Computed values

With HSE06 on r²SCAN+rVV10 geometries, we obtain for a CuInP2S6-type monolayer of CuInP2Se6 in its polar form (the polar form is taken with its dipole pointing up, in an applied vertical field D/ε0, positive upward, atoms held fixed) (remark: not checked against measurements) a calculated energy gap in an applied field of -2 V/nm of 2.051 eV, a calculated energy gap in an applied field of 0 V/nm of 2.050 eV and a calculated energy gap in an applied field of 2 V/nm of 2.041 eV.
Calculations on the reaction [C2H5O]* + Hf(NMe2)4 → NMe2* + [C2H5O]Hf(NMe2)3 (Hf(NMe2)4 = tetrakis(dimethylamido)hafnium) at a full inhibitor layer of ethanol (bound by EtOH + OH* → C2H5O* + H2O; 5.6 per nm²) on Cu2O(100) with 5.6 bridging OH per nm² (a model of copper's native oxide) (1.43 nm² cell, gas at 10 Pa) with transition-state theory on rev-vdW-DF2//r²SCAN+rVV10 (remark: not checked against measurements; a higher saddle may lie on the way; from a constrained structure, not a true saddle; in the adsorbed product the ligand only bridges to the surface; with estimated vibrations) yield a log10 of the reverse rate constant in s⁻¹ at 250 °C of 10.2.
With r2SCAN, we obtain for an O atom (bonded to 3 In and 1 Zn at 2.05 to 2.44 Å) in amorphous In-Ga-Zn oxide (In:Ga:Zn = 5:1:6) (defect-free, quenched sample 2) (remark: such values missed their lab check; a learned potential made the glass) an oxygen-17 quadrupolar coupling C_Q of -2.76 MHz and a ηQ of 0.20.
With ωB97M-V//ωB97X-D3(BJ), we obtain for gaseous SeCl2 (name: selenium dichloride) an adiabatic EA of 2.40 eV.
With ωB97M-V//r²SCAN+rVV10, we obtain for an inhibitor layer of 3-hexyne (bound by hexyne + H* → C6H11*) on amorphous Ta2O5 with 4.7 OH per nm² (1.27 nm² cell) (remark: r2SCAN+rVV10 missed its lab check on layers' densities and losses; one patch of a glass that a learned potential made; the slab has a lower form; this layer may not form) an areal density at saturation (limit: no sites left, or further molecules bound more than 0.6 eV less strongly than the first) of 3.9 molecules per nm².
With transition-state theory on rev-vdW-DF2//r²SCAN+rVV10, we obtain for the reaction O-SiMe2(NMe2)* + NH2 → O-SiMe(NMe2)(CH2)* + NH3 (hydrogen abstraction by a radical; following O-H* + SiMe2(NMe2)2 → O-SiMe2(NMe2)* + HNMe2; the grafted Si is bonded to one O of the surface) on α-cristobalite SiO2(101) with 4.9 single silanols per nm² (1.63 nm² cell) (remark: not checked against measurements; depends on whether the radical takes a hydrogen bond) a base-10 logarithm of the per-site rate (s⁻¹, per free site) of barrier crossing from the gas at 1 Torr and 100 °C of 3.4, a base-10 logarithm of the per-site rate (s⁻¹, per free site) of barrier crossing from the gas at 1 Torr and 200 °C of 3.4, a base-10 logarithm of the per-site rate (s⁻¹, per free site) of barrier crossing from the gas at 1 Torr and 300 °C of 3.4, a base-10 logarithm of the per-site rate (s⁻¹, per free site) of barrier crossing from the gas at 1 Torr and 400 °C of 3.4, a log10 of the rate coefficient in s⁻¹ for crossing the barrier out of the adsorbed state at 100 °C of 10.3 and a log10 of the rate coefficient in s⁻¹ for crossing the barrier out of the adsorbed state at 200 °C of 10.7.
Calculations on a Ga atom (bonded to 4 O at 1.82 to 1.89 Å) in amorphous In-Ga-Zn oxide (In:Ga:Zn = 5:1:3) (defect-free, quenched sample 3) with HSE06 on r²SCAN geometries (remark: such values missed their lab check; a learned potential made the glass) yield a ⁷¹Ga C_Q of 14.4 MHz.
Calculations on Al(NMe2)3 adsorbed on Ru(0001), with a full layer of H in fcc hollows (not dissociated, surface concentration 0.99E14 cm-2) with rev-vdW-DF2 (remark: a bond of the surface opens) yield a length of the shortest adsorbate-to-surface Al-Ru bond of 2.65 Å.
Calculations on the gas-phase ion-pair formation e⁻ + 4-ClC6H4NH2 → C6H6N⁺ (SMILES Nc1cc[c]cc1) + Cl⁻ + e⁻ (parent molecule: 4-chloroaniline) with PBE0-D3(BJ)//ωB97X-D3(BJ) (remark: not checked against measurements) yield a thermochemical threshold at 0 K of 8.17 eV.
With ωB97M-V//ωB97X-D3(BJ), we obtain for the gas-phase dissociation BMe(NH2)2 → B(NH2)2 + CH3 (remark: not checked against measurements) a bond strength (BDE, 0 K) of 4.55 eV.
Calculations on the reaction SiH3SiH2SiH2* → SiH3SiH2* + SiH2* on Si-terminated Mo3Si(110) with harmonic transition-state theory on optB88-vdW//rev-vdW-DF2 (remark: the same calculation in rev-vdW-DF2 missed its lab check on barriers; an adsorbate has partly split; further bonds break past the saddle) yield a log₁₀ of the forward rate constant kf (s⁻¹) at 200 °C of 7.6, a log₁₀ of the forward rate constant kf (s⁻¹) at 300 °C of 8.3, a log₁₀ of the forward rate constant kf (s⁻¹) at 400 °C of 8.9 and a common logarithm of the rate constant of the back reaction in s⁻¹ per site, at 300 °C and unit coverages of 2.1.
Calculations on a Si atom (bonded to 4 O at 1.53 to 1.69 Å; 1.5 Å from the defect's centre; 3.0 Å into the amorphous SiO2 from the interface) at an O dangling bond (backed by one Si) (charge -1; 3.6 Å into the amorphous SiO2 from the interface) in a stack of atomistic model 2 of SiO₂ on the (110) surface of silicon with HSE06 ΔSCF (remark: atoms' shifts narrowly missed their lab check; one small model of the interface; the frozen core made Si's shifts 12% too large in test molecules; includes this model's interface dipole) yield a Si 2p CLS vs. the average BE inside defect-free Si of 1.08 eV.
With r²SCAN + SOC, we obtain for D019 ZrNi3 (space group P63/mmc) (r2SCAN structure) a mean Fermi velocity vF of 3.71 ×10⁵ m/s.
With vdW-DF2, we obtain for HNMe2 adsorbed on TiN(111), with a full layer of O in the places of the next N (not dissociated, surface concentration 1.08E14 cm-2) (remark: an idealized termination; a bond of the surface opens) a length of the shortest adsorbate-to-surface N-Ti bond of 2.18 Å.
Calculations on the coherent twin boundary through the cations on (111) in niobium monocarbide (space group Fm3̄m) with PBEsol on r²SCAN geometries (remark: not checked against measurements) yield a fault energy per unit area of 170 mJ/m².
With ωB97M-V//ωB97X-D3(BJ), we obtain for gaseous SbClBr2 (name: dibromochloroantimony) (remark: not checked against measurements) an IP_vert of 10.13 eV, an IP_ad of 9.95 eV, a vertical EA of 0.60 eV, an adiabatic EA of 2.02 eV and an anion VDE of 3.80 eV.